Computed values

WC predicts that InCuSb (P3m1) has a calculated band gap of 0.00 eV.
DD-RSH-CAM predicts that Y2LuLaO6 (Pm) (+1% uniaxial strain along [100]) has a calculated band gap of 6.66 eV.